- Rb2KTbF6 (space group #146): PBEsol density 4.00 g/cm³
- NaGeP (space group R3m): r2SCAN density 3.21 g/cm³, decomposition energy ΔEd (compound minus competing phases) 23 meV per atom
- MoTc2Si2 (space group #107): PBEsol density 8.71 g/cm³, DOS at EF 0.70 per eV per atom
- VMnOs2 (space group #225): r2SCAN density 14.88 g/cm³, E_coh per atom 6.27 eV/atom, DOS at EF 0.48 per eV per atom
- MAX-phase Hf2SnN: r2SCAN density 12.23 g/cm³, decomposition energy ΔEd (compound minus competing phases) 69 meV per atom, DOS at EF 0.39 per eV per atom
- Ir2GaGe (space group Fm-3m): PBEsol density 15.52 g/cm³, DOS at EF 1.24 per eV per atom
- RuZn3 (space group #139): r2SCAN density 9.14 g/cm³, decomposition energy ΔEd (compound minus competing phases) -31 meV per atom, E_coh per atom 2.85 eV/atom, DOS at EF 0.20 per eV per atom
- zinc-blende MgTe: r²SCAN+rVV10 density 3.78 g/cm³, decomposition energy ΔEd (compound minus competing phases) -492 meV per atom, E_coh per atom 3.19 eV/atom; vs experiment: MgTe (phase not stated): cohesive energy = 132 kcal/mol (four-coordinate structure); MgTe (wurtzite, P63mc): density = 3.85 g/cm³
- Th2As3S (space group #99): r2SCAN density 8.51 g/cm³, decomposition energy ΔEd (compound minus competing phases) -31 meV per atom, E_coh per atom 5.43 eV/atom, DOS at EF 0.22 per eV per atom
- Sr2(O2)(OH)2 (space group C2/m): r²SCAN+rVV10 density 3.90 g/cm³, decomposition energy ΔEd (compound minus competing phases) 24 meV per atom, E_coh per atom 4.54 eV/atom
- Zr5Sn2N3 (space group #166): r²SCAN+rVV10 density 7.62 g/cm³, decomposition energy ΔEd (compound minus competing phases) 41 meV per atom, E_coh per atom 6.55 eV/atom, DOS at EF 0.33 per eV per atom
- NaNO3 (space group #9): PBEsol density 2.19 g/cm³; vs experiment: NaNO3 (trigonal, R-3c): density = 2.26 g/cm³ (single crystal)
- ordered HfGe0.5Si0.5O4 (space group #119): r2SCAN density 7.24 g/cm³, decomposition energy ΔEd (compound minus competing phases) 17 meV per atom, E_coh per atom 6.79 eV/atom
- Ra2CaCl6 (space group #189): r²SCAN+rVV10 density 4.71 g/cm³, decomposition energy ΔEd (compound minus competing phases) 24 meV per atom, E_coh per atom 4.38 eV/atom
- Mg6NiGe2H6 (space group #164): r2SCAN density 3.06 g/cm³, decomposition energy ΔEd (compound minus competing phases) 87 meV per atom, E_coh per atom 2.66 eV/atom, DOS at EF 0.08 per eV per atom
- PaPtCd (space group #189): r2SCAN density 13.85 g/cm³, decomposition energy ΔEd (compound minus competing phases) 72 meV per atom, E_coh per atom 5.01 eV/atom, DOS at EF 0.76 per eV per atom